Simulation summary

tetragonal Li4Be4Sb3As [I-42m]
functional: r2SCAN
mass density: 4.33 g cm⁻³
signed distance to the hull of all other phases (positive above): 35 meV per atom
cohesive energy: 3.04 eV atom⁻¹

rhombohedral Li2Ni2Ga2Al [R-3m]
functional: r2SCAN
mass density: 5.63 g cm⁻³
signed distance to the hull of all other phases (positive above): 18 meV per atom
cohesive energy: 3.55 eV atom⁻¹
N(E_F): 0.30 per eV per atom

La3GeTe2 [Fddd]
functional: r2SCAN+D4
mass density: 6.23 g cm⁻³
signed distance to the hull of all other phases (positive above): -21 meV per atom
N(E_F): 0.37 per eV per atom

IrSn2 [Fm-3m]
functional: r2SCAN
mass density: 11.04 g cm⁻³
signed distance to the hull of all other phases (positive above): -45 meV per atom
cohesive energy: 4.81 eV atom⁻¹
N(E_F): 0.41 per eV per atom

monoclinic Nd6Dy9H4O15F11 [Cm]
functional: r2SCAN
mass density: 7.53 g cm⁻³
signed distance to the hull of all other phases (positive above): 28 meV per atom

monoclinic KC2HO2N10·H2O [P2_1/c]
functional: r2SCAN
mass density: 1.87 g cm⁻³
signed distance to the hull of all other phases (positive above): 468 meV per atom
cohesive energy: 4.29 eV atom⁻¹

HfZr2C2Te [P63/mmc]
functional: r2SCAN
mass density: 8.78 g cm⁻³
signed distance to the hull of all other phases (positive above): 45 meV per atom
cohesive energy: 6.89 eV atom⁻¹
N(E_F): 0.17 per eV per atom

tetragonal HfV15O40 [I4]
functional: r2SCAN+U
mass density: 3.73 g cm⁻³
signed distance to the hull of all other phases (positive above): 39 meV per atom

Ba2PdH4 [Pnma]
functional: r2SCAN+rVV10
mass density: 5.51 g cm⁻³
signed distance to the hull of all other phases (positive above): -16 meV per atom
cohesive energy: 3.25 eV atom⁻¹

orthorhombic Lu2Hf3ZrC3N3 [Pmma]
functional: r2SCAN
mass density: 11.53 g cm⁻³
signed distance to the hull of all other phases (positive above): 28 meV per atom
cohesive energy: 7.44 eV atom⁻¹
N(E_F): 0.13 per eV per atom

Ti12Co14Al33 [P4/mmm]
functional: r2SCAN
mass density: 4.69 g cm⁻³
signed distance to the hull of all other phases (positive above): 22 meV per atom
N(E_F): 0.44 per eV per atom

rhombohedral Al2TaN4H2 [R-3m]
functional: r2SCAN
mass density: 4.46 g cm⁻³
signed distance to the hull of all other phases (positive above): 83 meV per atom
cohesive energy: 5.41 eV atom⁻¹
N(E_F): 0.17 per eV per atom

monoclinic Sc2Ti2C3 [C2/m]
functional: r2SCAN
mass density: 4.05 g cm⁻³
signed distance to the hull of all other phases (positive above): 50 meV per atom
cohesive energy: 6.51 eV atom⁻¹
N(E_F): 0.43 per eV per atom

orthorhombic MgV10Cu7 [Amm2]
functional: r2SCAN
mass density: 7.06 g cm⁻³
signed distance to the hull of all other phases (positive above): 37 meV per atom
cohesive energy: 4.19 eV atom⁻¹
N(E_F): 0.88 per eV per atom

orthorhombic NaBiTiO4 [Pbcm]
functional: r2SCAN+rVV10
mass density: 6.08 g cm⁻³
signed distance to the hull of all other phases (positive above): 71 meV per atom
cohesive energy: 5.16 eV atom⁻¹

tetragonal MgPt5Zn2 [I4/mmm]
functional: r2SCAN
mass density: 15.94 g cm⁻³
signed distance to the hull of all other phases (positive above): 24 meV per atom
cohesive energy: 4.74 eV atom⁻¹
N(E_F): 0.45 per eV per atom

orthorhombic YCuSe2 [Pnma]
functional: r2SCAN
mass density: 5.49 g cm⁻³
signed distance to the hull of all other phases (positive above): 13 meV per atom
cohesive energy: 4.69 eV atom⁻¹
lab value: YCuSe2 (trigonal, P-3): density = 5.57 g/cm³ (X-ray)

trigonal Bi2Mn(TeO6)(SeO4)2 [P-31c]
functional: r2SCAN+rVV10
mass density: 5.81 g cm⁻³
signed distance to the hull of all other phases (positive above): 53 meV per atom
cohesive energy: 3.95 eV atom⁻¹

orthorhombic ZnSb2O4 (zinc antimonite) [Pbcn]
functional: r2SCAN+rVV10
mass density: 5.81 g cm⁻³
signed distance to the hull of all other phases (positive above): 51 meV per atom
cohesive energy: 4.10 eV atom⁻¹

tetragonal Li6MgTe4 [P4_2/nmc]
functional: optB86b-vdW
mass density: 3.44 g cm⁻³
signed distance to the hull of all other phases (positive above): 19 meV per atom

monoclinic YNiF5 [C2/c]
functional: r2SCAN
mass density: 4.05 g cm⁻³
signed distance to the hull of all other phases (positive above): 70 meV per atom
cohesive energy: 5.34 eV atom⁻¹

Ba3SrHf4O12 [I4/mmm]
functional: r2SCAN
mass density: 8.10 g cm⁻³
signed distance to the hull of all other phases (positive above): 11 meV per atom
cohesive energy: 7.01 eV atom⁻¹

rhombohedral Mg2AlNbO6 [R3]
functional: LDA
mass density: 4.45 g cm⁻³

cubic Ca4MgNi [F-43m]
functional: r2SCAN
mass density: 2.19 g cm⁻³
cohesive energy: 2.49 eV atom⁻¹
N(E_F): 0.761 per eV per atom